DFT results

r2SCAN+rVV10 gives the reaction Si-CH3 + H2O → Si-OH + CH4 of one molecule with one Si-CH3 bond in amorphous SiCN:H dielectric whose H atomic fraction is 39% (represented by Si36N22C28H54) (product state for one representative 1.87 Å Si–C bond, attacked Si initially coordinated by 2 N and 2 C, leaving C by 3 H and 1 Si at 110°, 111° and 113° to that bond) (remark: the glass is a bond-switching model) a partial charge of the attacked silicon from Bader analysis of 3.05 e and an AIM charge on the oxygen atom from the reactant molecule of -1.44 e.